{"compound": "Hg4SeTe3", "space_group": "Amm2", "method": "PET-OMAD-S (machine-learned potential)", "formation enthalpy [eV per atom]": -0.14}
{"compound": "Au3BiSb2Sn6", "space_group": "C2/m", "method": "HSE06 hybrid DFT", "formation enthalpy [eV per atom]": 0.00}